Relaxed structures from a DFT study of interstitial F at the P core of the 90° Shockley partial in InP (F-43m)

They can include metastable forms and reference structures, such as a clean host or a free molecule. Learned potentials proposed many of the starting structures, and made any amorphous part.

The defect in the dipole's cell (FIn288P288, charge -1), relaxed in r2SCAN:
577
Lattice="20.4103 -20.5032 0.021 22.9027 20.5032 -0.0398 0 0 16.707" pbc="T T T"
P 11.415 -10.664 0.021
P 21.135 -7.265 0.003
P 28.306 -7.266 0.002
In 8.95 -6.363 0.015
In 23.544 -6.401 0.002
In 30.709 -6.43 0.027
P 30.795 -3.867 0.014
P 37.699 -3.944 0.01
P 8.851 -3.808 0.014
P 23.688 -3.841 0
In 3.958 -2.976 0.003
In 18.932 -2.986 -0.003
In 26.094 -2.963 -0.003
P 19.37 -0.453 -0.009
In 8.183 0.407 0.033
P 36.872 2.938 -0.017
P 22.076 2.987 -0.012
In 17.378 3.899 -0.005
In 24.495 3.862 -0.015
P 17.442 6.443 0.004
P 24.602 6.418 -0.008
P 31.883 6.354 0.034
In 19.834 7.279 -0.005
In 27.024 7.264 -0.004
In 34.304 7.253 -0.011
P 12.647 9.788 -0.013
P 19.843 9.829 0.004
P 27.054 9.826 -0.008
In 15.041 10.625 0.033
In 22.236 10.695 -0.011
In 29.472 10.689 0.006
P 22.18 13.252 -0.019
P 29.439 13.251 -0.016
In 17.394 14.018 0.001
In 24.584 14.107 -0.023
In 19.639 17.496 -0.033
P 3.525 -0.439 0.063
In 31.877 3.765 0.098
P 15.006 13.171 0.09
In 14.547 0.593 0.196
In 33.196 -3.047 0.286
P 33.951 -0.579 0.874
In 12.057 0.595 1.461
P 36.008 -0.632 1.752
P 12.754 -3.716 1.927
In 12.673 -6.295 2.029
P 30.054 -0.499 2.016
In 25.385 0.445 1.998
In 40.858 0.448 2.04
P 11.425 3.038 2.012
In 6.753 3.895 2.03
In 13.787 3.941 2.046
In 9.064 7.28 2.029
In 23.223 17.51 2.049
P 22.85 20.057 2.048
P 17.621 -17.506 2.085
In 20.03 -16.65 2.091
P 19.911 -14.094 2.091
P 27.081 -14.061 2.066
In 15.027 -13.268 2.094
In 22.317 -13.242 2.09
P 15.035 -10.686 2.092
P 22.285 -10.685 2.087
P 29.448 -10.682 2.078
In 31.859 -9.9 2.09
In 10.214 -9.759 2.114
In 17.462 -9.825 2.094
In 24.685 -9.822 2.088
P 31.846 -7.364 2.097
P 17.516 -7.258 2.099
P 24.722 -7.267 2.087
P 10.231 -7.172 2.101
In 19.943 -6.405 2.093
In 27.123 -6.422 2.086
P 27.231 -3.865 2.078
P 5.22 -3.812 2.103
P 20.097 -3.845 2.099
In 36.513 -3.143 2.106
In 22.521 -2.969 2.084
In 29.63 -3.04 2.095
In 7.643 -2.911 2.139
In 15.282 -2.927 2.058
P 15.91 -0.441 2.117
P 22.945 -0.429 2.062
In 4.779 0.431 2.127
In 18.285 0.424 2.107
P 4.389 2.977 2.069
P 18.509 2.981 2.082
P 25.711 2.992 2.063
In 35.542 3.718 2.071
In 28.169 3.822 2.069
In 20.902 3.85 2.082
P 35.505 6.319 2.065
P 21.007 6.407 2.085
P 28.244 6.392 2.08
P 13.841 6.474 2.082
In 30.68 7.238 2.124
In 16.246 7.262 2.094
In 23.407 7.279 2.082
P 16.245 9.806 2.117
P 23.437 9.839 2.08
P 30.706 9.823 2.092
In 18.637 10.657 2.095
In 25.847 10.698 2.079
P 18.588 13.207 2.099
P 25.81 13.26 2.069
In 20.971 14.086 2.076
In 28.225 14.132 2.074
P 20.837 16.64 2.058
In 34.225 -6.532 2.222
P 33.033 2.881 2.244
P 7.235 -0.374 2.251
P 34.161 -3.997 2.406
In 32.374 0.397 2.64
P 12.32 -0.417 3.853
In 37.082 0.425 3.977
In 11.644 -2.882 4.087
P 26.453 -0.438 4.133
P 39.568 -0.435 4.054
In 28.842 0.426 4.05
P 14.924 2.972 4.119
P 36.848 2.971 4.143
P 7.874 3.106 4.141
In 39.286 3.837 4.127
In 10.265 3.938 4.111
P 10.256 6.48 4.119
P 24.437 16.648 4.142
In 19.636 17.529 4.132
P 21.225 -17.518 4.179
In 23.625 -16.661 4.182
P 16.274 -14.104 4.177
P 23.506 -14.106 4.178
In 25.9 -13.251 4.172
In 18.695 -13.248 4.177
P 11.42 -10.676 4.192
P 18.677 -10.687 4.176
P 25.854 -10.699 4.174
In 28.251 -9.871 4.17
In 13.834 -9.767 4.171
In 21.09 -9.832 4.176
P 21.141 -7.272 4.175
P 28.25 -7.33 4.176
P 13.861 -7.181 4.15
In 30.663 -6.59 4.191
In 16.311 -6.365 4.183
In 23.547 -6.402 4.173
In 9.029 -6.231 4.191
P 30.643 -4.068 4.171
P 37.703 -3.907 4.208
P 16.432 -3.801 4.191
P 23.69 -3.846 4.168
P 9.065 -3.625 4.198
In 3.937 -2.989 4.184
In 18.9 -2.965 4.181
In 26.097 -2.985 4.164
P 3.542 -0.446 4.174
P 19.366 -0.434 4.237
In 1.14 0.435 4.151
In 14.717 0.4 4.193
In 21.797 0.435 4.182
P 29.358 2.95 4.183
P 22.089 2.986 4.165
In 17.313 3.83 4.163
In 24.506 3.856 4.154
P 17.409 6.388 4.181
P 24.617 6.42 4.164
P 31.878 6.354 4.237
In 19.805 7.244 4.172
In 34.309 7.237 4.159
In 12.653 7.288 4.169
In 27.037 7.28 4.164
P 12.641 9.826 4.176
P 19.831 9.799 4.177
P 27.08 9.851 4.162
In 15.05 10.617 4.213
In 22.224 10.676 4.17
In 29.5 10.74 4.168
P 22.175 13.233 4.163
P 29.507 13.321 4.155
In 17.393 14.043 4.19
In 24.576 14.093 4.157
In 31.855 3.77 4.324
P 15.024 13.155 4.266
In 8.357 0.587 4.381
In 32.932 -3.123 4.491
P 32.259 -0.635 5.125
In 10.842 0.588 5.65
P 30.186 -0.626 5.963
P 36.124 -0.5 6.115
In 40.825 0.433 6.144
In 29.59 -3.12 6.245
P 11.431 3.036 6.175
In 13.821 3.856 6.222
In 28.129 3.85 6.245
P 13.835 6.412 6.239
P 35.555 6.407 6.25
In 9.065 7.276 6.221
P 25.802 13.243 6.243
In 20.971 14.095 6.248
In 28.215 14.108 6.239
P 20.831 16.652 6.225
In 23.219 17.522 6.227
P 22.855 20.073 6.19
P 17.597 -17.517 6.261
In 20.014 -16.663 6.266
P 19.901 -14.103 6.269
P 27.081 -14.066 6.274
In 22.309 -13.252 6.268
In 15.07 -13.223 6.268
P 15.053 -10.654 6.255
P 22.277 -10.692 6.267
P 29.45 -10.681 6.261
In 31.854 -9.876 6.29
In 10.216 -9.759 6.277
In 17.479 -9.814 6.264
In 24.676 -9.829 6.26
P 17.532 -7.254 6.256
P 24.709 -7.275 6.264
P 31.845 -7.337 6.303
P 10.23 -7.172 6.276
In 19.956 -6.403 6.262
In 27.111 -6.447 6.267
In 12.671 -6.296 6.262
P 27.195 -3.894 6.265
P 5.2 -3.842 6.263
P 20.11 -3.848 6.256
P 12.742 -3.712 6.269
In 22.535 -2.976 6.26
In 36.504 -3.047 6.28
In 7.611 -2.918 6.264
In 15.249 -2.911 6.301
P 6.989 -0.431 6.316
P 22.966 -0.438 6.266
In 4.62 0.425 6.301
In 18.122 0.431 6.309
In 25.378 0.457 6.256
P 4.38 2.983 6.257
P 18.486 2.977 6.256
P 25.689 3.004 6.253
In 20.893 3.838 6.25
In 35.637 3.842 6.277
In 6.754 3.887 6.257
P 21.002 6.398 6.259
P 28.233 6.414 6.26
In 16.229 7.246 6.271
In 23.406 7.266 6.252
In 30.661 7.28 6.294
P 16.24 9.795 6.299
P 23.435 9.827 6.256
P 30.699 9.853 6.263
In 18.635 10.642 6.264
In 25.846 10.683 6.252
P 18.596 13.19 6.263
In 34.237 -6.525 6.372
P 15.661 -0.375 6.417
P 33.216 2.943 6.421
P 34.188 -3.984 6.494
In 33.846 0.463 6.824
P 10.574 -0.434 8.028
In 37.383 0.412 8.129
In 29.176 0.416 8.248
In 25.892 -13.203 8.347
P 25.872 -10.653 8.35
In 28.276 -9.82 8.347
P 13.895 -7.225 8.326
In 16.336 -6.393 8.349
P 37.695 -3.946 8.348
P 16.487 -3.84 8.345
In 11.27 -2.901 8.26
P 19.369 -0.452 8.345
P 39.763 -0.45 8.277
P 26.667 -0.432 8.27
In 21.774 0.44 8.33
P 7.932 2.982 8.322
P 22.076 2.988 8.343
P 29.385 2.971 8.307
P 15.003 3.106 8.335
In 39.284 3.848 8.328
In 10.292 3.892 8.274
In 17.378 3.9 8.349
In 24.494 3.864 8.342
P 10.254 6.44 8.301
P 24.602 6.42 8.347
In 12.655 7.247 8.326
In 19.835 7.279 8.349
In 34.305 7.264 8.339
P 12.647 9.789 8.34
P 27.054 9.827 8.347
In 22.237 10.695 8.344
P 22.181 13.252 8.34
P 29.439 13.253 8.337
In 17.393 14.015 8.346
In 24.585 14.106 8.332
P 24.452 16.662 8.316
In 19.635 17.496 8.323
P 21.215 -17.522 8.356
In 23.611 -16.66 8.361
P 16.279 -14.092 8.36
P 23.509 -14.099 8.357
In 18.698 -13.24 8.36
P 11.416 -10.655 8.371
P 18.675 -10.677 8.357
In 13.844 -9.795 8.35
In 21.09 -9.823 8.356
P 21.14 -7.262 8.356
P 28.303 -7.266 8.356
In 8.95 -6.362 8.368
In 23.55 -6.398 8.355
In 30.702 -6.426 8.38
P 30.777 -3.865 8.371
P 8.851 -3.807 8.368
P 23.702 -3.837 8.351
In 3.959 -2.976 8.36
In 18.933 -2.985 8.35
In 26.111 -2.956 8.35
P 3.525 -0.44 8.421
In 1.095 0.425 8.362
In 8.184 0.407 8.388
P 36.87 2.94 8.35
In 31.847 3.807 8.436
P 17.442 6.443 8.358
P 31.878 6.385 8.375
In 27.024 7.265 8.352
P 19.843 9.829 8.356
In 15.04 10.63 8.388
In 29.472 10.69 8.358
P 15.002 13.177 8.448
In 14.547 0.593 8.549
In 33.176 -3.069 8.647
P 33.945 -0.614 9.236
In 12.056 0.595 9.815
P 36.037 -0.68 10.004
P 12.755 -3.715 10.281
In 25.398 0.442 10.345
P 17.622 -17.518 10.44
In 20.025 -16.655 10.447
P 19.91 -14.098 10.445
P 27.081 -14.062 10.419
In 22.315 -13.243 10.444
P 15.039 -10.679 10.445
P 22.286 -10.685 10.441
P 29.447 -10.683 10.43
In 31.858 -9.9 10.442
In 17.465 -9.821 10.447
In 24.685 -9.82 10.442
P 31.842 -7.364 10.448
P 24.725 -7.265 10.44
In 19.946 -6.403 10.446
In 27.126 -6.416 10.441
In 12.674 -6.293 10.382
P 27.242 -3.859 10.432
In 22.527 -2.967 10.433
In 15.282 -2.926 10.412
P 30.193 -0.49 10.38
P 22.953 -0.428 10.411
In 40.805 0.422 10.442
P 4.389 2.977 10.423
P 11.425 3.038 10.366
P 18.509 2.982 10.436
P 25.715 2.992 10.416
In 35.516 3.745 10.438
In 28.176 3.821 10.429
In 6.752 3.894 10.384
In 13.787 3.941 10.4
In 20.903 3.852 10.437
P 35.51 6.344 10.412
P 21.008 6.409 10.439
P 28.247 6.392 10.434
P 13.84 6.474 10.435
In 9.063 7.279 10.382
In 16.245 7.262 10.447
In 23.408 7.28 10.438
P 23.437 9.839 10.436
P 30.706 9.829 10.446
In 18.637 10.658 10.446
In 25.848 10.699 10.434
P 18.586 13.207 10.446
P 25.811 13.26 10.425
In 20.966 14.093 10.431
In 28.226 14.131 10.429
P 20.83 16.645 10.416
In 23.215 17.514 10.403
P 22.822 20.057 10.401
In 15.032 -13.26 10.451
In 10.215 -9.756 10.467
P 17.519 -7.254 10.452
P 10.231 -7.169 10.454
P 5.22 -3.813 10.459
P 20.101 -3.843 10.45
In 36.511 -3.174 10.457
In 29.636 -2.999 10.457
In 7.643 -2.912 10.494
P 15.909 -0.44 10.47
In 4.777 0.43 10.484
In 18.283 0.425 10.461
In 30.68 7.246 10.479
P 16.245 9.807 10.47
In 34.218 -6.524 10.583
P 7.234 -0.374 10.606
P 33.012 2.96 10.552
P 34.145 -3.987 10.778
In 32.583 0.481 11.147
P 12.321 -0.417 12.207
In 36.72 0.457 12.291
In 11.644 -2.882 12.441
P 39.441 -0.423 12.409
In 28.873 0.41 12.358
F 34.426 0.755 12.369
P 21.224 -17.523 12.532
In 23.621 -16.664 12.536
P 16.275 -14.109 12.53
P 23.503 -14.109 12.532
In 18.691 -13.25 12.531
In 25.898 -13.255 12.525
P 11.421 -10.669 12.547
P 18.677 -10.688 12.53
P 25.851 -10.703 12.528
In 28.248 -9.877 12.523
In 13.836 -9.762 12.524
In 21.09 -9.832 12.529
P 21.141 -7.273 12.528
P 28.244 -7.338 12.53
P 13.862 -7.178 12.504
In 30.657 -6.596 12.543
In 16.313 -6.362 12.536
In 23.546 -6.403 12.525
In 9.03 -6.232 12.546
P 30.622 -4.079 12.528
P 16.434 -3.799 12.543
P 23.689 -3.847 12.519
In 3.932 -2.988 12.537
In 18.902 -2.964 12.532
In 26.096 -2.983 12.511
In 40.04 -2.922 12.503
P 3.531 -0.447 12.527
P 26.47 -0.439 12.475
In 1.121 0.426 12.504
In 14.718 0.4 12.547
In 21.799 0.435 12.53
P 29.372 2.942 12.535
P 14.924 2.972 12.473
P 22.092 2.987 12.519
P 36.846 3.001 12.487
P 7.874 3.105 12.495
In 17.313 3.83 12.516
In 39.284 3.825 12.477
In 10.265 3.938 12.464
In 24.511 3.855 12.507
P 17.409 6.388 12.534
P 24.62 6.419 12.518
P 10.255 6.479 12.472
In 19.805 7.247 12.526
In 34.312 7.246 12.513
In 12.652 7.287 12.522
In 27.041 7.279 12.519
P 12.64 9.825 12.529
P 19.829 9.802 12.531
P 27.082 9.85 12.517
In 22.222 10.678 12.524
In 29.503 10.737 12.527
P 22.172 13.235 12.516
P 29.509 13.319 12.511
In 17.394 14.038 12.541
In 24.573 14.096 12.51
P 24.433 16.649 12.495
P 37.715 -3.919 12.555
P 9.065 -3.626 12.552
P 19.367 -0.433 12.588
P 31.88 6.369 12.593
In 15.048 10.616 12.565
P 15.023 13.153 12.619
In 8.357 0.587 12.734
In 31.865 3.786 12.674
In 32.898 -3.115 12.873
P 32.148 -0.663 13.55
In 10.843 0.588 14.004
P 30.089 -0.669 14.344
In 40.773 0.409 14.45
P 11.431 3.037 14.528
P 22.827 20.073 14.542
P 17.594 -17.528 14.61
In 20.006 -16.671 14.617
P 19.897 -14.11 14.621
P 27.08 -14.067 14.627
In 22.305 -13.257 14.621
In 15.07 -13.224 14.616
P 15.053 -10.654 14.608
P 22.272 -10.698 14.621
P 29.448 -10.683 14.615
In 31.853 -9.879 14.643
In 10.217 -9.761 14.634
In 17.479 -9.814 14.616
In 24.671 -9.837 14.613
P 17.531 -7.254 14.609
P 24.698 -7.285 14.618
P 10.231 -7.174 14.631
In 27.099 -6.465 14.621
In 19.955 -6.404 14.615
In 12.672 -6.296 14.617
P 27.162 -3.916 14.62
P 5.199 -3.843 14.615
P 20.108 -3.848 14.608
P 12.742 -3.712 14.622
In 29.554 -3.162 14.611
In 36.519 -3.077 14.632
In 22.532 -2.976 14.61
In 7.61 -2.919 14.617
P 36.193 -0.541 14.551
P 22.965 -0.439 14.613
In 4.618 0.423 14.649
In 25.376 0.456 14.591
P 4.379 2.982 14.61
P 18.486 2.976 14.609
P 25.697 3.002 14.606
In 20.893 3.838 14.602
In 28.141 3.846 14.593
In 35.628 3.845 14.61
In 6.753 3.885 14.61
In 13.821 3.856 14.576
P 13.834 6.412 14.592
P 21.002 6.398 14.612
P 28.237 6.411 14.615
P 35.554 6.411 14.606
In 16.229 7.245 14.624
In 9.065 7.274 14.574
In 23.406 7.266 14.604
P 23.434 9.826 14.608
P 30.701 9.846 14.623
In 18.634 10.644 14.62
In 25.845 10.683 14.604
P 18.592 13.193 14.621
P 25.801 13.243 14.595
In 20.966 14.102 14.599
In 28.215 14.108 14.593
P 20.823 16.657 14.569
In 23.21 17.527 14.578
P 31.844 -7.341 14.655
In 34.235 -6.528 14.724
In 15.25 -2.911 14.654
P 6.988 -0.432 14.668
In 18.124 0.431 14.662
In 30.667 7.271 14.659
P 16.24 9.793 14.651
P 34.193 -3.99 14.846
P 15.662 -0.375 14.77
P 33.217 2.937 14.769
In 33.887 0.447 15.031
P 10.574 -0.434 16.381
In 11.27 -2.902 16.613
P 39.769 -0.451 16.637
P 26.628 -0.436 16.624
In 29.112 0.424 16.562
In 37.385 0.406 16.558
In 10.292 3.892 16.628
P 21.214 -17.522 16.707
In 23.61 -16.661 16.713
P 16.278 -14.092 16.711
P 23.509 -14.1 16.709
In 18.697 -13.241 16.711
In 25.892 -13.203 16.7
P 18.673 -10.678 16.71
P 25.873 -10.654 16.703
In 13.842 -9.8 16.704
In 21.087 -9.826 16.709
In 28.278 -9.82 16.7
P 13.894 -7.228 16.681
In 16.335 -6.395 16.703
P 16.486 -3.841 16.699
In 1.095 0.424 16.699
In 21.776 0.438 16.681
P 7.932 2.982 16.676
P 29.393 2.968 16.666
P 15.003 3.106 16.688
In 39.285 3.848 16.669
P 10.254 6.439 16.655
In 12.655 7.247 16.68
P 24.451 16.662 16.665
